{"compound": "Ir3 Si2 Zr1", "space_group": "C2/m, #12", "system": "193Ir Mössbauer spectrum", "method": "r²SCAN", "⟨δ⟩ relative to Ir metal [mm/s]": -0.01}
{"compound": "C24H20I2N4O10", "space_group": "P-1", "method": "r²SCAN+rVV10", "atomic volume [Å^3/atom]": 10.3}
{"compound": "Au1 Cr4 Ga1 S8", "space_group": "F4̄3m, #216", "method": "r²SCAN", "mean Bader atomic volume of gold [Å3]": 23.5, "mean Bader atomic volume of gallium [Å3]": 13.1, "mean Bader atomic volume of chromium [Å3]": 9.7, "mean Bader atomic volume of sulfur [Å3]": 22.5}
{"compound": "RbCuFe(PO4)2", "space_group": "P21/c", "method": "r²SCAN+U", "bulk modulus divided by modulus of rigidity": 1.81, "longitudinal sound velocity [km/s]": 6.03, "vt [km/s]": 3.40, "average sound velocity [km/s]": 3.78, "ΘD [K]": 481, "minimum lattice thermal conductivity [W/m·K]": 1.3}
{"compound": "Au4 Ba1 Ga1", "space_group": "C2/m, #12", "method": "r²SCAN", "EFG tensor eigenvalue Vzz for Ba [×10²¹ V/m²]": -4.36, "Ba-site field-gradient asymmetry parameter": 0.29, "Ba quadrupolar coupling constant CQ (absolute value) [MHz]": 24.9, "maximum barium nuclear quadrupole resonance (NQR) frequency [MHz]": 12.6, "EFG tensor eigenvalue Vzz for Ga [×10²¹ V/m²]": -5.88, "Ga-site field-gradient asymmetry parameter": 0.25}
{"compound": "Mg4Pt2GaSi", "space_group": "P-6m2", "method": "r²SCAN", "Pt–Ga nearest-neighbor distance [angstrom]": 2.49, "Pt–Si nearest-neighbor distance [angstrom]": 2.49, "first-neighbor distance r(Mg–Mg) [angstrom]": 2.79, "Mg–Pt nearest-neighbor distance [angstrom]": 2.84}
{"compound": "La3 Rh4 Si4", "space_group": "I4̄3m, #217", "method": "r²SCAN", "CIELAB lightness": 73, "a* value": 4, "color parameter b*": -3, "C*ab": 5}
{"compound": "Al2 Bi3 Rb3", "space_group": "Cmcm, #63", "method": "r²SCAN+rVV10", "VBM-referenced center of mass of the occupied Bi 6p partial DOS [eV]": -1.83}
{"compound": "Nb2NiS6", "space_group": "C2/m", "method": "r²SCAN+rVV10", "atomic volume [Å^3/atom]": 19.0}
{"compound": "Ag1 Au1 F8 Pd2", "space_group": "P1̄, #2", "method": "r²SCAN+rVV10", "formation energy from the elements [eV atom⁻¹]": -1.26}
{"compound": "Ge3 Mn1 V12", "space_group": "Pmmm, #47", "method": "r²SCAN", "first-neighbor distance r(V–V) [angstrom]": 2.23, "V–Mn nearest-neighbor distance [angstrom]": 2.59, "V–Ge nearest-neighbor distance [angstrom]": 2.62}
{"compound": "Co1 Ge1 V2", "space_group": "P2₁/m, #11", "method": "r²SCAN", "atomic volume [Å^3/atom]": 12.7}
{"compound": "Al1 Ni2 Sb1 Zr2", "space_group": "I4̄2d, #122", "method": "HSE06", "calculated bandgap [eV]": 0.70}
{"compound": "Mg2 N1 Na2 O9 P3", "space_group": "P2₁3, #198", "method": "r²SCAN", "electron density-of-states effective mass [mₑ]": 0.50, "conduction-band effective DOS at 300 K [cm^-3]": 8.7e+18, "E_CB2 − E_CB1 [eV]": 1.69, "mh* [mₑ]": 20, "mh* (DOS) [mₑ]": 19, "effective valence band density of states (300 K) [cm^-3]": 2.2e+21}
{"compound": "Be2 Ca1 N2", "space_group": "I4/mcm, #140", "method": "r²SCAN shifted to the HSE06 gap", "direct absorption edge (α = 1 μm⁻¹) [eV]": 4.50, "calculated absorption onset energy minus bandgap [eV]": 0.82, "direct absorption edge (α = 10 μm⁻¹) [eV]": 4.59, "direct absorption coefficient at 589 nm [per μm]": 0.00, "ideal PCE at 0.5 μm absorber thickness (direct transitions only) [%]": 0.0}
{"compound": "Ga1 In1 K2 O4", "space_group": "I4̄, #82", "method": "r²SCAN+SOC", "valence-band spin splitting Δv [meV]": 0.00, "conduction-electron spin splitting [meV]": 0.00}